Calculated properties

- Fe2Co3Cu3 (P-4m2): EAM (force field) (remark: without LO-TO splitting) top zone-centre optical mode 293 cm^-1